DFT results

With scalar-relativistic LDA, we obtain for an isolated neutral Sc–Pb atom pair (lowest potential curve found, separated-atom asymptote set to zero) (remark: not checked against measurements; lacks spin-orbit coupling, which matters here) an interaction energy ΔE_int at 1 Å of 187.6 eV, an interaction energy ΔE_int at 1.1 Å of 125.1 eV, an interaction energy ΔE_int at 1.2 Å of 84.45 eV, an interaction energy ΔE_int at 1.3 Å of 56.92 eV, an interaction energy ΔE_int at 1.4 Å of 38.26 eV and an interaction energy ΔE_int at 1.5 Å of 25.11 eV.
Calculations on the aqueous-phase ligand substitution step [Pd(H2O)4]²⁺ + C2H3N3 ⇄ [Pd(C2H3N3)(H2O)3]²⁺ + H2O (ligand, in any protonation state: 1,2,4-triazole) with r2SCAN-D4/SMD//B3LYP-D4 with no outer waters (remark: the same calculation in ωB97M-V/SMD missed its lab check; the method's mean absolute error on like measurements is 8.8 log units) yield a log K for binding at 25 °C of 11.1.
Calculations on Ti(NMe2)4 adsorbed on Si(100)-(2×1), with one NH2 and one H on each dimer, and every NH2 on the same side of the row (coverage 0.85 per nm², intact) with r2SCAN+rVV10 yield a net atoms-in-molecules (Bader) charge on the adsorbate of 0.01 e and a vacuum level shift upon adsorption of -0.43 eV.
With HSE, we obtain for a vacancy of Ga in wurtzite GaN (P63mc) (net spin 0 μB at charge +1 and 1 μB at charge 0, in a metastable form at charge 0) (remark: the spin is unsure; may be a broken-symmetry spin state; such energies were too low in their lab check) a vertical transition energy for radiative electron capture, initial charge state +1 of 1.95 eV, a vertical photoionization energy for electron emission from charge state 0 of 3.04 eV, a vertical PL energy, valence band hole captured by the defect at q = 0 of 0.17 eV and a vertical optical transition energy for hole ionization at q = +1 of 1.26 eV.
With transition-state theory on ωB97M-V//PBE0-D3(BJ), we obtain for the gas-phase reaction AlH2(OiPr) → AlH + iPrOH (remark: not checked against measurements) a log10 of the high-pressure-limit rate constant in s⁻¹ at 200 °C of -19.3, a log10 of the high-pressure-limit rate constant in s⁻¹ at 300 °C of -13.5 and a log10 of the high-pressure-limit rate constant in s⁻¹ at 400 °C of -9.5.
With r2SCAN+rVV10, we obtain for the reaction H(g) + F* → HF(g) (abstraction by a radical) at a surface C atom at a step's edge on otherwise H-covered 4H-SiC(0001) with bilayer steps (a neighbouring C bears H, 2.62 nm² cell) (remark: not checked against measurements) a reactant adsorption energy (negative if bound) of -0.07 eV, an overall reaction energy, from separated reactants to separated products of -1.85 eV, an E_rxn with the gaseous product still adsorbed, relative to the separated reactants of -2.06 eV and an energy required to desorb the gaseous product of 0.21 eV.
Calculations on gaseous WFCl (name: chlorofluorotungsten) with ωB97M-V//ωB97X-D3(BJ) (remark: a ground state's spin is unsure) yield a contribution of tungsten 6s atomic orbitals to the molecular orbital holding the excess electron in the relaxed anion of 66 %, a contribution of tungsten 5d atomic orbitals to the molecular orbital holding the excess electron in the relaxed anion of 31 % and a root-mean-square (RMS) radius of the orbital occupied by the extra electron in the geometry-optimized anion of 2.0 Å.
With HSE06 on r2SCAN geometries, we obtain for an O atom (bonded to 1 In and 3 Zn; 3.70 Å from the defect) at an O vacancy (charge +2; the missing O was bonded to 1 In and 3 Zn; nearest metals In at 1.6 Å, Zn at 2.5 Å, Zn at 2.5 Å, Zn at 2.7 Å and Ga at 3.0 Å) in amorphous oxide with a metal composition of In:Ga:Zn = 1:1:4 (remark: such values missed their lab check; a learned potential made the glass; the sign means little, as η is near 1) an oxygen-17 quadrupolar coupling C_Q of -1.34 MHz.
With B2GP-PLYP-D3(BJ)//ωB97X-D3(BJ), we obtain for the reaction C2H5Cl(g) + e⁻ → C2H5(g) + Cl⁻(g) (parent molecule: chloroethane) (remark: not checked against measurements) a 0 K thermochemical limit for the reaction of -0.03 eV.
Calculations on hexafluorobutadiene adsorbed on a free monolayer of MoS2, with one top S in 16 missing (undissociated, 0.72 molecules/nm²) with rev-vdW-DF2//r2SCAN+rVV10 (remark: not checked against measurements) yield an E_slab+ads − E_slab − E_ads,free of -0.40 eV.
Calculations on GaN (space group P63mc) doped with 2.7×10²¹ cm⁻³ Mg (6.25% of the Ga sublattice) (neutral dopants in a periodic supercell, undoped r2SCAN lattice parameters, without SOC) with LAK on r2SCAN geometries (remark: not checked against measurements; the mass is rough, as the band is strongly mixed) yield a relative band velocity at EF (doped/undoped, with the dopant-array band-folding correction) of 0.80.
With PBE0-D3(BJ) on r2SCAN+rVV10 geometries, we obtain for the reaction Si-C + NH3 → Si-NH2 + H-C of one molecule with one Si-C bond in hydrogenated amorphous silicon carbon nitride (SiCN:H) with 21 at.% H (model composition Si46N32C26H28) (for cleavage of one typical Si–C bond of length 1.91 Å, Si center bound to 2 N and 2 C, departing C bound to 4 Si, angles at C of 98°, 118° and 137° to the bond) (remark: not checked against measurements; the glass is a bond-switching model; this glass's gap and easiest reactions may be those of defects) an E(pre-reaction complex) − E(empty glass) − E(free molecule) of -0.54 eV.